CaY5Rh6 (space group Immm) by r2SCAN → shortest Y–Rh bond length 2.92 Å, shortest Ca–Rh bond length 3.00 Å